First-principles data

Ag2RhGa in P4/mmm by r2SCAN → Vzz(Ag) 8.06 ×10²¹ V/m², ηQ(Ag) 0.65, Vzz(Rh) -7.33 ×10²¹ V/m², ηQ(Rh) 0.00, Vzz(Ga) 6.08 ×10²¹ V/m², ηQ(Ga) 0.00